DFT results

At the DFT-PBE level, SrAl2ZrO6 (space group P4/mmm) shows a formation enthalpy of -2.93 eV per atom.
According to DFT-PBEsol, scandium tellurate (Sc2TeO6) (space group R-3) has a formation enthalpy of -2.46 eV per atom.
According to DFT-PBE, Sn2GeSeTe2 (space group P-3m1) has a formation enthalpy of -0.26 eV per atom.
At the DFT (LDA) level, ordered GeS0.125Se0.875 (space group Pm) shows a formation enthalpy of -0.24 eV per atom.
At the MACE-MPA-0 (machine-learned potential) level, TiV2Si2C5 (space group R3m) shows a formation enthalpy of -0.10 eV per atom.
According to DFT-PBE, K2TaNbO6 (space group R3m) (remark: doubtful: it includes the strain energy of another functional's geometry) has a formation enthalpy of -2.58 eV per atom.
According to DFT (r2SCAN), ordered LiBr0.75Cl0.25 (space group Pm-3m) has a formation enthalpy of -1.90 eV per atom.
According to DFT-PBEsol, ordered Ga0.875Al0.125As0.75Sb0.25 (space group Pm) has a formation enthalpy of -0.24 eV per atom.
At the DFT-PBE level, ordered ZrSe0.5Te1.5 (space group P-3m1) (remark: doubtful: it includes the strain energy of another functional's geometry) shows a formation enthalpy of -0.90 eV per atom.
At the revPBE level, YScAlN3 (space group I4mm) shows a formation enthalpy of -1.45 eV per atom.
At the PBE+U level, Li3Mn4NiO8 (space group C2/m) shows a formation enthalpy of -2.02 eV per atom.
According to DFT (r2SCAN), SnGeSiSe6 (space group Cc) has a formation enthalpy of -0.36 eV per atom.
According to DFT-PBEsol, YScGaN3 (space group Cmmm) has a formation enthalpy of -1.25 eV per atom.
At the DFT-PBEsol level, Pb2TiSnO6 (space group P4/mmm) shows a formation enthalpy of -1.88 eV per atom.
According to DFT-PBEsol, aluminum orthotantalate (AlTaO4) (space group P-1) (P-1 order with 53% unlike pairs) (remark: doubtful: it includes the strain energy of another functional's geometry) has a formation enthalpy of -2.95 eV per atom.
According to rev-vdW-DF2, Mg3PbO4 (space group I4mm) has a formation enthalpy of -2.34 eV per atom.
At the DFT-PBEsol level, Mn3InC (space group Pm-3m) (spins ferromagnetic) shows a formation enthalpy of -0.02 eV per atom.
At the DFT-PBEsol level, ordered NiGe0.25Si0.75 (space group Pm) shows a formation enthalpy of -0.53 eV per atom.
At the rVV10 level, Ge2Au2Te5 (space group P-3m1) shows a formation enthalpy of -0.04 eV per atom.
At the optB88-vdW level, ZrPtSb2Cl2 (space group P2/m) (remark: doubtful: it includes the strain energy of another functional's geometry) shows a formation enthalpy of -0.48 eV per atom.
According to DFT (r2SCAN), GeTiO4 (space group F-43m) (remark: doubtful: it includes the strain energy of another functional's geometry) has a formation enthalpy of -2.44 eV per atom.
According to PET-OMAD-S (machine-learned potential), Bi4P (space group I4/mmm) (remark: doubtful: it relaxed to a cell whose proportions differ from the given one's by over 8%) has a formation enthalpy of 0.20 eV per atom.
According to DFT-PBEsol, La2TiScO6 (space group R-3) has a formation enthalpy of -3.46 eV per atom.
According to DFT-PBE, TaWS4 (space group P-6m2) (remark: doubtful: it includes the strain energy of another functional's geometry) has a formation enthalpy of -1.00 eV per atom.